We ran MACE-MPA-0 (machine-learned potential) on intermetallic YAu5 in P6/mmm and found that its elastic constant C44 is 14.87 GPa, its Poisson's ratio (Hill average) is 0.388, its longitudinal speed of sound in a polycrystal is 3.141 km/s, its transverse speed of sound in a polycrystal is 1.344 km/s and its elastic Debye temperature is 164.3 K.

We ran DFT-r2SCAN on LaNb2Ru3 in P4/mmm and found that its lattice constant a is 3.167 Å, its lattice constant c is 10.76 Å, its density is 9.659 g/cm³, its mean distance to the nearest neighbour is 2.737 Å, its shortest distance from Ru to its first shell of neighbours is 2.616 Å and its longest distance from Ru to its first shell of neighbours is 3.167 Å.

When Zr3TaV4Ge4 in I4mm is calculated with DFT-PBEsol, the bulk modulus is 173 GPa.

We ran DFT-r2SCAN on CaSr3SO3 in Amm2 and found that its density is 4.240 g/cm³, its mean distance to the nearest neighbour is 2.571 Å, its lattice constant a is 3.722 Å, its lattice constant b is 10.76 Å, its lattice constant c is 7.491 Å and its mean distance from O to its 6 nearest neighbours is 2.620 Å.

When Mg5AsP7 in Cm is calculated with DFT-PBEsol, the volume is 18.3 Å³/atom.

When Ga2Al3As3Sb2 in Imm2 is calculated with DFT (LDA), the theoretical smallest direct gap is 0.625 eV.

When the sodium mercury indium telluride Na3Hg2In3Te8 in P-4 is calculated with DD-r²SCANH, the theoretical band gap is 1.54 eV.

We ran DFT-r2SCAN on the calcium gallium oxide Ca4Ga6O13 in I-43m (remark: without LO-TO splitting) and found that its top optical phonon is 753 cm-1.

We ran PBEsol+SOC on TaIrAuNi in I-4m2 and found that its density of states within about 0.2 eV of the Fermi level is 0.460 states/eV per atom.

When Ga3InNP2As in Pmm2 (+3% biaxial strain in the (001) plane, other dimensions held) is calculated with MACE-MPA-0 (machine-learned potential) (remark: without LO-TO splitting), the top optical phonon is 423 cm-1.

When the potassium bismuth oxide KBiO2 in C2/c is calculated with DFT-PBEsol, the mean electronic relative permittivity is 4.391 and the long-wavelength refractive index (mean over directions) is 2.096.

We ran CAM-B3LYP on ilmenite-type SnCaO3 (remark: without LO-TO splitting) and found that its top optical phonon is 644 cm-1.